Li2NiO3 in C2/m, no. 12 / r2SCAN+U shifted to the HSE06 gap / long-wavelength index of refraction: 2.53 / high-frequency dielectric constant: 6.40 / index of refraction at 589 nm: 2.77 / double refraction at long wavelengths: 0.229 / birefringence value (Δn) at λ = 589 nm: 0.297 / V-number: 7.8
UO2(HSO4)2 in P21/c, no. 14 / r2SCAN meta-GGA / number of 3p electrons per sulfur atom in filled states: 1.3 / occupied S 3p band centre relative to the VBM: -6.33 eV / number of 2p electrons per oxygen atom in filled states: 4.7 / occupied O 2p band centre relative to the VBM: -2.77 eV
Y4CoSe3 in P2/c / r2SCAN meta-GGA / Pugh ratio (K/G): 1.61 / longitudinal wave speed c_L: 4.74 km/s / transverse sound velocity: 2.76 km/s / mean sound speed: 3.06 km/s / Debye temp.: 315 K / minimum phonon thermal conductivity: 0.68 W/m-K
Y3Ir2PtIn2Sn in Amm2, no. 38 / r2SCAN meta-GGA / electronic density of states at the Fermi level N(E_F): 0.72 per eV per atom
RbKZn2P2 in P-3m1 / r2SCAN+rVV10 / calculated minimum direct band gap: 1.22 eV
Na2UI6 in R-3, no. 148 / r2SCAN+rVV10 shifted to the HSE06 gap / calculated onset energy in excess of the band gap E_g: 0.13 eV / threshold energy for direct absorption of 10 per micrometer: 3.56 eV / direct contribution to the absorption coefficient at 589 nm: 0.00 per μm / photovoltaic efficiency limit of a 0.5 μm film from direct optical transitions: 3.3 %
Y2Ni3RuGa4 in P-4m2, no. 115 / r2SCAN meta-GGA / elastic modulus c11: 184 GPa / elastic modulus c12: 80.3 GPa / elastic modulus c13: 110 GPa / elastic modulus c33: 165 GPa / elastic modulus c44: 43.0 GPa / elastic modulus c66: 45.3 GPa
WNi6Rh in I4/mmm, no. 139 / r2SCAN meta-GGA / reflectance (λ = 450 nm): 63 % / reflectance (λ = 550 nm): 65 % / reflectance (λ = 633 nm): 66 % / reflectance (λ = 650 nm): 67 %